amorphous Ta2O5 with 4.7 OH per nm², carrying the product of O-H* + Ru(acac)3 → O-Ru(acac)2* + Hacac, reaction Ru(acac)2* + H2 → RuH(acac)* + Hacac, A = 1.27 nm² per cell
functional: HSE06-D3(BJ)//r²SCAN+rVV10
remark: not checked against measurements; one patch of a glass that a learned potential made; the slab has a lower form
desorption energy of the gaseous by-product: 0.50 eV

clean, unfunctionalized surface of amorphous Al2O3, reaction Ru(tmm)(CO)3 → Ru(tmm)(CO)2* + CO (Ru(tmm)(CO)3 = tricarbonyl(trimethylenemethane)ruthenium), A = 1.11 nm² per cell
functional: r²SCAN+rVV10
remark: one patch of a glass that a learned potential made
desorption energy of the gaseous by-product: 0.24 eV

a-Si3N4 with 4.3 NH2/nm² and 4.3 NH/nm², reaction N-H* + Ni(dmap)2 → N-Ni(dmap)* + Hdmap (Ni(dmap)2 = bis(1-dimethylamino-2-propoxo)nickel), A = 2.33 nm² per cell
functional: ωB97M-V//r²SCAN+rVV10
remark: not checked against measurements; a structure isn't fully relaxed; its edge-sharing tetrahedra may be unusually reactive; its electronic state is in doubt; one patch of a glass that a learned potential made; the slab has a lower form
desorption energy of the gaseous by-product: 1.16 eV